Task: estimate the SOGGA result for a neutral Se vacancy in Sc4Sb3Se in Pmm2 (32-atom cell, from the pure elements) (remark: doubtful: it includes the strain energy of another functional's geometry).
Answer: E<sub>f</sub> 4.62 eV

Q: What does rev-vdW-DF2 give for a neutral Zn-on-Ga antisite in Ir2ZnGa in P4/mmm (32-atom cell, from the pure elements) (remark: doubtful: it includes the strain energy of another functional's geometry)?
A: The E<sub>f</sub> is 0.58 eV.

Q: What does rev-vdW-DF2 give for a neutral native Y interstitial in YPtSi in Pnma (24-atom cell, chemical potentials of the pure elements) (remark: doubtful: it includes the strain energy of another functional's geometry)?
A: The E<sub>f</sub> is 4.65 eV.

Task: estimate the AM05 result for a neutral Al vacancy in Ti2Al in P-62m (36-atom cell, Al-rich) (remark: doubtful: it includes the strain energy of another functional's geometry).
Answer: E<sub>f</sub> 3.56 eV

Q: What does hybrid DFT (HSE06) give for a neutral H monovacancy (site 2 of 2) in BaH<sub>4</sub>O<sub>2</sub>Br<sub>2</sub> in C2/c (36-atom cell, chemical potentials of the pure elements)?
A: The E<sub>f</sub> is 2.77 eV.

Task: estimate the DFT (r2SCAN) result for a neutral N interstitial in CaNi8 in I4/mmm (27-atom cell, from the pure elements).
Answer: E<sub>f</sub> -0.10 eV

Q: What does hybrid DFT (HSE06) give for a neutral Ga vacancy (next to 2 As and 2 Sb) in Ga4AlAs2Sb3 in Cm (30-atom cell, from the pure elements) (remark: doubtful: it includes the strain energy of another functional's geometry)?
A: The E<sub>f</sub> is 3.30 eV.

Q: What does DFT (PBEsol) give for a neutral In vacancy (next to 3 N and 1 P) in In2Al2NP3 in P3m1 (32-atom cell, from the pure elements)?
A: The E<sub>f</sub> is 4.44 eV.